Simulation summary

## amorphous SiO2 with 4.1 OH per nm², band of the O-H stretch of hydrogen-bonded OH bonded to Si (mixed with the C-H stretch of CH3 bonded to N; the 3rd highest in wavenumber of 3 such; one mode per cell) at the reacting site before the step O-H* + O-SiMe2(NMe2)* → (O)2SiMe2* + HNMe2 (earlier: SiMe2(NMe2)2 binds at O-H and loses NMe2 as HNMe2), 1.5 nm² cell
r2SCAN+rVV10 results
remark: not checked against measurements; one small patch, and a learned potential made the glass
infrared intensity per cell for polarization perpendicular to the surface: 170 km/mol

## bare silicon (001) surface with a 2×1 reconstruction, band of the antisymmetric Ge-H stretch of GeH3 bonded to Ge (2 modes per cell) at the reacting site after the step GeH4(g) → GeH3* + H* (at neighbouring atoms of two dimers in one row (bare Si and bare Ge)), cell covering 2.4 square nanometres
r2SCAN+rVV10 results
remark: not checked against measurements; this method's intensities are noisy on Si and Ge, and weak ones by twofold or more; the product may have lower forms
infrared intensity per cell for polarization perpendicular to the surface: 10 km/mol